Calculated properties

formula	symmetry	case	method	remark	net magnetization [μ_B/atom]
yavapaiite-type BaMoP₂O₈	-	under biaxial strain of +0.8% in the (001) plane	PBE	-	0.17
Mn₃Co₃Pt₂	P4mm	ε_[110] = +2.4%, uniaxial	PBE	not the ground state	2.07
Mn₃OF₅	P-1	under biaxial strain of +3% in the (001) plane	PBEsol	not the ground state	1.56
rutile vanadium dioxide	-	-	PBE	-	0.33
Cr₂PBr₂I	Pmm2	spin-polarized, FM	LDA	-	1.00
K₂ReCl₃Br₃	R3m	-	PBEsol	-	0.33
TiW₂NbCo₈	P3m1	-	PBE	doubtful	0.06
Cu₂HgSnO₄	I-42m	-	PBE	-	0.03
Sc₂RuFeO₆	C2/m	-	PBEsol	-	0.34
Ni₄TiSiO₈	F-43m	-	PBEsol+U	-	0.57
Ni9Pt2Pd	P4/mmm	-	revTPSS	-	0.61
cubic perovskite neodymium aluminate	Pm-3m	-	PBEsol	not the ground state	0.60